Computed values

amorphous InGaZnO$_4$, O atom (of a hydroxyl; neighbours Zn at 2.02 Å (which has 5 O), Zn at 2.14 Å (4 O), In at 2.40 Å (6 O); H at 0.989 Å; 0.99 Å from the defect) at interstitial H (charge -1; as a hydroxyl; nearest metals Zn at 2.4 Å, Zn at 2.4 Å, Zn at 2.5 Å, In at 2.7 Å and Ga at 2.8 Å)
functional: r2SCAN
remark: not checked against measurements; a learned potential made the glass; metals trap two of the electrons, and in HSE06 such forms are almost never as stable as charge +1; includes a lasting rearrangement of the glass; without the cell's charged background, about 0.2 eV higher per unit of positive charge; with the core hole its sign may differ
initial-state ΔBE(O 1s) vs. the O mean in the defect-free film: 0.42 eV
initial-state oxygen 1s core-electron binding energy minus that of the same atom without the defect: 0.91 eV